First-principles data

According to PBEsol, tetragonal Ti₄MnCo₅ [P4/mmm, #123] has a density of electronic states g(E) within roughly 0.2 eV on either side of the Fermi level of 0.769 states/eV per atom, a DOS spin polarization near EF of 23.58 %, a Hill shear modulus of 77.32 GPa, a Young's modulus (Voigt–Reuss–Hill average) of 203.6 GPa, an elastic modulus C11 of 275.6 GPa and an elastic modulus C12 of 151.5 GPa.
According to r2SCAN, the (010) surface of Au4CuGa2 [Pbam] (12.0 Å film) has a density of electronic states g(E) within roughly 0.2 eV on either side of the Fermi level of 0.357 states/eV per atom.
According to r2SCAN, tetragonal VPd₂Au₂(110) surface [I4/mmm, #139] (3.9 Å film) has a density of electronic states g(E) within roughly 0.2 eV on either side of the Fermi level of 0.904 states/eV per atom.
At the LDA level, the (001) surface of Pt2GaSi [P21/m] (18.7 Å film) shows a density of electronic states g(E) within roughly 0.2 eV on either side of the Fermi level of 0.314 states/eV per atom.